Computed values

1. Cs$_2$SnBrI$_3$ (space group Immm): LDA electron band mass 0.11 m0
2. In2SbGaAlAs5 (space group Cm), +4.5% uniaxial strain along [001]: HSE06 computed energy band gap 0.59 eV
3. Ag$_3$ScCl$_6$ (space group R$\bar{3}$): PBEsol compression modulus 43 GPa
4. ordered BaSn$_{0.5}$Ge$_{0.5}$ (space group Amm2), biaxial ε$_∥$ = +1.5%, (001) plane: PBEsol minimum optical phonon frequency ω$_{min}$ at the Γ point (imaginary modes negative) 62.64 1/cm
5. GeSi$_8$C (space group R3m): PET-OMat-S (machine-learned potential) elastic constant C$_{44}$ 54.72 GPa, Poisson's ratio (Voigt–Reuss–Hill average) 0.239, empirically predicted hardness H$_V$ 8.575 GPa, polycrystalline longitudinal sound velocity 7.754 km/s, v$_t$ (polycrystal) 4.538 km/s, Θ$_D$ (elastic) 565.2 K
6. La$_3$P$_2$S (space group P$\bar{3}$m1): MACE-MPA-0 (machine-learned potential) heat of formation -1.84 eV/atom
7. HfPdCu$_4$ (space group F$\bar{4}$3m): PBEsol minimum optical phonon frequency ω$_{min}$ at the Γ point (imaginary modes negative) 109.2 1/cm, electron-phonon coupling constant λ 0.152, electronic mean free path at room temperature 13.76 nm
8. MgSnO3 (space group Cmcm): HSE06 computed minimum vertical band gap 3.913 eV
9. NiAs-type chromium monosulfide (space group P6$_3$/mmc), lattice fixed to that of NbS: PBEsol+DMFT computed energy band gap 0.00 eV
10. Sr$_2$NbO$_4$ (space group I4/mmm), pressure: 10 GPa: HISS computed energy band gap 0.00 eV
11. potassium peroxydicarbonate (space group R$\bar{3}$c): HSE06 (remark: without LO-TO splitting) highest-frequency Γ mode without LO–TO splitting 1464 1/cm
12. ScHfN (space group P-6m2): HSE06 average DOS within approximately ±0.2 eV of the Fermi level 0.246 states/eV per atom, Voigt–Reuss–Hill shear modulus 90.69 GPa, modulus of elasticity (Hill average) 223.2 GPa, elastic constant C$_{11}$ 328.8 GPa, elastic constant C$_{12}$ 83.03 GPa, elastic constant C$_{13}$ 45.66 GPa
13. ordered AgI$_{0.75}$Br$_{0.25}$ (space group I$\bar{4}$2m): PBEsol electron band mass 0.16 m0
14. Y$_3$AuAg$_2$ (space group P$\bar{3}$m1): BEEF-vdW heat of formation -0.49 eV/atom
15. Ag$_4$LiI$_5$ (space group R$\bar{3}$m): HISS+SOC computed minimum vertical band gap 2.554 eV
16. MgAgCl$_3$ (space group P$\bar{3}$1m), biaxial ε$_∥$ = -1.2%, (11$\bar{2}$0) plane: PBEsol minimum optical phonon frequency ω$_{min}$ at the Γ point (imaginary modes negative) 30.90 1/cm, one-third of the trace of the high-frequency dielectric tensor 3.610, long-wavelength refractive index n$_∞$ averaged over polarisation directions 1.900